[HISS] (11-20) Cd4ZnS5 surface [R3m, #160], 6.1-Å-thick slab: computed lowest direct bandgap = 3.261 eV
[SevenNet-l3i5+D3(BJ) (machine-learned potential)] K2RbTlCd2Si2S8 [P222, #16]: maximum zone-centre vibrational frequency of the computational cell = 491.4 cm⁻¹
[TM] (110) MgAuBiTe3 surface [P21/m, #11], 7.8-Å-thick slab: EA = 3.8 eV
[r2SCAN+SOC] chalcopyrite CdSnP2 [I-42d, #122], Cd-site Ag, 1 out of 8: substitution energy E_sub = 1.3 eV